First-principles data

Sc$_5$Ge$_3$ (space group P6$_3$/mcm, No. 193) / r²SCAN+rVV10 / calculated density: 4.61 g/cm3 / E$_{coh}$: 5.10 eV per atom / density of states at the Fermi level: 0.54 per eV per atom
SrNi$_5$As$_3$ (space group Cmcm, No. 63) / r²SCAN / calculated density: 7.50 g/cm3 / ΔE vs. competing phases: -61 meV atom⁻¹ / E$_{coh}$: 4.29 eV per atom / density of states at the Fermi level: 0.51 per eV per atom
Ti$_3$Co$_4$Zn (space group R-3m, No. 166) / r²SCAN / calculated density: 7.28 g/cm3 / ΔE vs. competing phases: -14 meV atom⁻¹ / E$_{coh}$: 4.67 eV per atom / density of states at the Fermi level: 0.33 per eV per atom
ZrCoCd (space group Cmcm) / r²SCAN / calculated density: 8.07 g/cm3 / ΔE vs. competing phases: 18 meV atom⁻¹ / E$_{coh}$: 4.03 eV per atom / density of states at the Fermi level: 0.48 per eV per atom
V$_3$GaN (space group Cmcm, No. 63), spin polarisation off / r²SCAN / calculated density: 6.68 g/cm3 / E$_{coh}$: 5.10 eV per atom / density of states at the Fermi level: 0.676 per eV per atom
NaUF$_6$ (space group Fm-3m, No. 225) / r²SCAN+rVV10 / calculated density: 3.85 g/cm3 / ΔE vs. competing phases: 22 meV atom⁻¹ / E$_{coh}$: 5.20 eV per atom
Ag$_4$Zn$_3$ (space group I4/mmm, No. 139) / r²SCAN+rVV10 / calculated density: 9.61 g/cm3 / ΔE vs. competing phases: 14 meV atom⁻¹ / E$_{coh}$: 2.57 eV per atom / density of states at the Fermi level: 0.24 per eV per atom
Hf$_{15}$SnO$_{32}$ (space group P1, No. 1) / r²SCAN / calculated density: 9.91 g/cm3 / ΔE vs. competing phases: 11 meV atom⁻¹ / E$_{coh}$: 7.62 eV per atom
Mn$_3$Ni$_7$Ge$_2$ (space group I4/mmm, No. 139) / r²SCAN / calculated density: 8.46 g/cm3 / ΔE vs. competing phases: 25 meV atom⁻¹ / E$_{coh}$: 4.43 eV per atom / density of states at the Fermi level: 0.42 per eV per atom
Rh$_2$TaGa (space group I4/mmm, No. 139) / r²SCAN / calculated density: 12.93 g/cm3 / ΔE vs. competing phases: -49 meV atom⁻¹ / E$_{coh}$: 6.11 eV per atom / density of states at the Fermi level: 0.28 per eV per atom
Zr$_2$Co$_{17}$ (space group P6$_3$/mmc, No. 194) / r²SCAN / calculated density: 8.59 g/cm3 / ΔE vs. competing phases: 28 meV atom⁻¹ / E$_{coh}$: 4.90 eV per atom / density of states at the Fermi level: 0.77 per eV per atom
W$_4$B$_3$ (space group Pc, No. 7) / r²SCAN / calculated density: 15.92 g/cm3 / ΔE vs. competing phases: -6 meV atom⁻¹ / E$_{coh}$: 7.54 eV per atom / density of states at the Fermi level: 0.36 per eV per atom